crystal	space group	theory	remark	energy of mixing ΔE_mix (reference states: MoSSe and MoTeSe, both in space group Cm) [meV atom⁻¹]
Mo3Te2SSe3	Cm	HISS+SOC	doubtful: it includes the strain energy of another functional's geometry	1.054